Calculations on gaseous CuH2 (name: copper dihydride) with ωB97M-V//ωB97X-D3(BJ) (remark: spin-contaminated) yield a H 1s contribution to the orbital from which the electron is removed in vertical ionisation of 69 %, a Cu 3d contribution to the orbital from which the electron is removed in vertical ionisation of 24 %, a fraction of the vertically ionized orbital outside the occupied free-atom shells of 5 % and a root-mean-square (RMS) radius of the orbital from which the electron is removed in vertical ionization of 1.5 Å.
With ωB97M-V//ωB97X-D3(BJ), we obtain for gaseous LuH3 (name: lutetium trihydride) a H 1s contribution to the orbital from which the electron is removed in vertical ionisation of 81 %, a Lu 5d contribution to the orbital from which the electron is removed in vertical ionisation of 11 %, a fraction of the vertically ionized orbital outside the occupied free-atom shells of 7 % and a root-mean-square (RMS) radius of the orbital from which the electron is removed in vertical ionization of 2.0 Å.
Calculations on gaseous GeH3F (name: fluorogermane) with ωB97M-V//ωB97X-D3(BJ) yield a H 1s contribution to the orbital from which the electron is removed in vertical ionisation of 48 %, a F 2p contribution to the orbital from which the electron is removed in vertical ionisation of 28 %, a Ge 4p contribution to the orbital from which the electron is removed in vertical ionisation of 20 % and a root-mean-square (RMS) radius of the orbital from which the electron is removed in vertical ionization of 1.6 Å.
Calculations on gaseous HfH2F2 (name: difluorodihydridohafnium) with ωB97M-V//ωB97X-D3(BJ) yield a H 1s contribution to the orbital from which the electron is removed in vertical ionisation of 68 %, a Hf 5d contribution to the orbital from which the electron is removed in vertical ionisation of 24 %, a fraction of the vertically ionized orbital outside the occupied free-atom shells of 5 % and a root-mean-square (RMS) radius of the orbital from which the electron is removed in vertical ionization of 1.7 Å.
With ωB97M-V//ωB97X-D3(BJ), we obtain for gaseous WH2F4 (name: tetrafluorodihydridotungsten) a H 1s contribution to the orbital from which the electron is removed in vertical ionisation of 36 %, a F 2p contribution to the orbital from which the electron is removed in vertical ionisation of 32 %, a W 5d contribution to the orbital from which the electron is removed in vertical ionisation of 29 % and a root-mean-square (RMS) radius of the orbital from which the electron is removed in vertical ionization of 1.6 Å.
Calculations on gaseous AlH3(NCMe) (name: (acetonitrile)trihydridoaluminium) with ωB97M-V//ωB97X-D3(BJ) yield a H 1s contribution to the orbital from which the electron is removed in vertical ionisation of 69 %, an Al 3p contribution to the orbital from which the electron is removed in vertical ionisation of 25 % and a root-mean-square (RMS) radius of the orbital from which the electron is removed in vertical ionization of 1.8 Å.
Calculations on gaseous HfHF3 (name: trifluorohydridohafnium) with ωB97M-V//ωB97X-D3(BJ) yield a H 1s contribution to the orbital from which the electron is removed in vertical ionisation of 64 %, a Hf 5d contribution to the orbital from which the electron is removed in vertical ionisation of 17 %, a Hf 6s contribution to the orbital from which the electron is removed in vertical ionisation of 12 %, a fraction of the vertically ionized orbital outside the occupied free-atom shells of 4 % and a root-mean-square (RMS) radius of the orbital from which the electron is removed in vertical ionization of 1.2 Å.
With ωB97M-V//ωB97X-D3(BJ), we obtain for gaseous InH3(SMe2) (name: (dimethyl sulfide)trihydridoindium) a H 1s contribution to the orbital from which the electron is removed in vertical ionisation of 64 %, an In 5p contribution to the orbital from which the electron is removed in vertical ionisation of 26 % and a root-mean-square (RMS) radius of the orbital from which the electron is removed in vertical ionization of 1.9 Å.
With ωB97M-V//ωB97X-D3(BJ), we obtain for gaseous H2 (name: hydrogen) a H 1s contribution to the orbital from which the electron is removed in vertical ionisation of 98 % and a root-mean-square (RMS) radius of the orbital from which the electron is removed in vertical ionization of 0.9 Å.
Calculations on gaseous [CuH]2 (name: copper monohydride dimer) with ωB97M-V//ωB97X-D3(BJ) yield a H 1s contribution to the orbital from which the electron is removed in vertical ionisation of 36 %, a Cu 3d contribution to the orbital from which the electron is removed in vertical ionisation of 36 %, a Cu 4s contribution to the orbital from which the electron is removed in vertical ionisation of 26 % and a root-mean-square (RMS) radius of the orbital from which the electron is removed in vertical ionization of 1.5 Å.
Calculations on gaseous SnH2F2 (name: difluorodihydridotin) with ωB97M-V//ωB97X-D3(BJ) yield a H 1s contribution to the orbital from which the electron is removed in vertical ionisation of 50 %, a F 2p contribution to the orbital from which the electron is removed in vertical ionisation of 32 %, a Sn 5p contribution to the orbital from which the electron is removed in vertical ionisation of 14 % and a root-mean-square (RMS) radius of the orbital from which the electron is removed in vertical ionization of 1.9 Å.
With ωB97M-V//ωB97X-D3(BJ), we obtain for gaseous SiF3(OSiH3) (name: trifluoro(siloxy)silane) a H 1s contribution to the orbital from which the electron is removed in vertical ionisation of 43 %, an O 2p contribution to the orbital from which the electron is removed in vertical ionisation of 35 %, a Si 3p contribution to the orbital from which the electron is removed in vertical ionisation of 16 % and a root-mean-square (RMS) radius of the orbital from which the electron is removed in vertical ionization of 1.7 Å.
With ωB97M-V//ωB97X-D3(BJ), we obtain for gaseous ZrH3Cl (name: chlorotrihydridozirconium) a H 1s contribution to the orbital from which the electron is removed in vertical ionisation of 62 %, a Zr 4d contribution to the orbital from which the electron is removed in vertical ionisation of 29 % and a root-mean-square (RMS) radius of the orbital from which the electron is removed in vertical ionization of 1.8 Å.
Calculations on gaseous InH3(NCMe) (name: (acetonitrile)trihydridoindium) with ωB97M-V//ωB97X-D3(BJ) yield a H 1s contribution to the orbital from which the electron is removed in vertical ionisation of 67 %, an In 5p contribution to the orbital from which the electron is removed in vertical ionisation of 28 % and a root-mean-square (RMS) radius of the orbital from which the electron is removed in vertical ionization of 1.8 Å.